DFT results

Q: What does DFT (r2SCAN) give for Cs₂Au₂HfSe₃S (space group P1) (constrained to the Cs₂Ag₂HfSe₃S lattice) (remark: without LO-TO splitting)?
A: The highest-frequency Γ mode without LO–TO splitting is 340 cm-1.

Task: estimate the PET-OMat-S (machine-learned potential) result for Ba₂SrZnS₄ (space group Cmmm) (remark: without LO-TO splitting).
Answer: highest-frequency Γ mode without LO–TO splitting 268 cm-1

Task: estimate the DFT (r2SCAN) result for Ge3Se4O2 (space group P1) (+1.2% biaxial strain in the (010) plane) (remark: without LO-TO splitting).
Answer: highest-frequency Γ mode without LO–TO splitting 790 cm-1

Q: What does hybrid DFT (HSE06) give for AlB2-type zirconium diboride (remark: without LO-TO splitting)?
A: The highest-frequency Γ mode without LO–TO splitting is 798 cm-1.

Q: What does PET-OMAD-S (machine-learned potential) give for SiGe₇ (space group P4̄m2) (remark: without LO-TO splitting)?
A: The highest-frequency Γ mode without LO–TO splitting is 381 cm-1.

Q: What does MACE-MPA-0 (machine-learned potential) give for LaRh₂Pt₃ (space group Cmmm) (remark: without LO-TO splitting)?
A: The highest-frequency Γ mode without LO–TO splitting is 212 cm-1.

Q: What does MACE-MPA-0 (machine-learned potential) give for cadmium nitride (Cd₃N₂) (space group P6₃/mmc) (remark: without LO-TO splitting)?
A: The highest-frequency Γ mode without LO–TO splitting is 435 cm-1.

Q: What does DFT (LDA) give for CsRbSn2O3 (space group R-3m) (remark: without LO-TO splitting)?
A: The highest-frequency Γ mode without LO–TO splitting is 675 cm-1.